{"formula": "W_3 on Ru(0001)-(2×2)-O (0.25 ML, hcp sites)", "case": "lowest-energy configuration found, surface reaction allowed", "xc": "RPBE", "remark": "the same calculation in r2SCAN+rVV10 missed its lab check; it reacts with the surface, and a lower structure may well be missing", "binding energy per atom relative to isolated adatoms (positive = bound) [eV]": 0.54, "excess energy per atom relative to the bulk metal [eV]": -0.47, "E_bind per atom, free-atom reference (positive = stable) [eV]": 8.13}
{"formula": "decomposition of adsorbed BH2N(C(CH3)(NCH3))(CH3) to adsorbed N,N'-dimethylacetamidinate and adsorbed BH2 over Ni(111)", "case": "Me-amd: N,N'-dimethylacetamidinate", "xc": "optB88-vdW//rev-vdW-DF2", "remark": "the same calculation in rev-vdW-DF2 missed its lab check", "forward barrier E_a,fwd, referenced to the adsorbed reactant [eV]": 0.84, "E_TS − E(gas-phase reactant) [eV]": -1.47}
{"formula": "isolated neutral Zn–Pt diatomic system", "case": "collision: head-on, energy: CM frame, electronic state: lowest found", "xc": "scalar-relativistic r2SCAN", "remark": "not checked against measurements", "r_min at 300 eV [angstrom]": 0.887, "r_min at 1000 eV [angstrom]": 0.663, "r_min at 3000 eV [angstrom]": 0.4898}
{"formula": "clean W(110) surface", "case": "reaction C6H6N* + H2O → aniline + OH* at a full inhibitor layer of aniline (bound by aniline → C6H6N* + ½ H2; 2.0 per nm²), lateral cell area 1.48 nm², under 10 Pa of gas", "xc": "transition-state theory on r2SCAN+rVV10", "remark": "this method missed its lab check on layers' densities and losses", "Arrhenius activation energy for product desorption into the gas phase at 250 °C [eV]": 2.88, "lg(A/s⁻¹), desorption of the gaseous product, T = 250 °C": 20.1, "log10[k_des(product) (s⁻¹)] at 250 °C": -7.6}
{"formula": "am-InGaZnO4", "case": "O atom (bonded to 3 In; to 4 In without the defect; 2.78 Å from the defect) at interstitial H (charge -1; as a hydroxyl; nearest metals Ga at 2.3 Å, Ga at 2.5 Å, Zn at 2.8 Å, In at 2.9 Å and In at 3.0 Å)", "xc": "LAK on r2SCAN geometries", "remark": "such values missed their lab check; a learned potential made the glass; it may ionize in a larger cell; metals trap two of the electrons, and in HSE06 such forms are almost never as stable as charge +1; includes a lasting rearrangement of the glass", "¹⁷O quadrupolar coupling constant C_Q [MHz]": 3.81}
{"formula": "tetragonal YC2", "sg": "I4/mmm", "xc": "r2SCAN + spin-orbit coupling + Boltzmann transport", "remark": "the same calculation in r2SCAN missed its lab check", "ρ_a(295 K), phonon-limited [micro-ohm cm]": 18.1, "ρ_c(295 K), phonon-limited [micro-ohm cm]": 9.77, "directionally averaged electron-phonon resistivity at 295 K [micro-ohm cm]": 14.1}
{"formula": "the gas-phase dissociative electron attachment e⁻ + (SiCl3)2O → SiCl3OSiCl2 + Cl⁻", "case": "parent molecule: hexachlorodisiloxane", "xc": "ωB97M-V//ωB97X-D3(BJ)", "remark": "not checked against measurements", "reaction threshold energy from thermochemistry at 0 K [eV]": 1.30}
{"formula": "Ti-doped tetragonal Hf0.5Zr0.5O2 (P42/nmc) with 6.25% of the cation sites substituted", "case": "on a (111) polar-phase template at +1% epitaxial strain, in its own energetically favored orientation, one Hf15Zr15Ti2O64 quasirandom configuration", "xc": "r2SCAN+rVV10", "effective coordination of Ti atoms": 4.9, "average bond length of Ti [angstrom]": 1.929, "effective coordination of Hf atoms": 6.1, "average bond length of Hf [angstrom]": 2.108, "effective coordination of Zr atoms": 6.7, "average bond length of Zr [angstrom]": 2.151}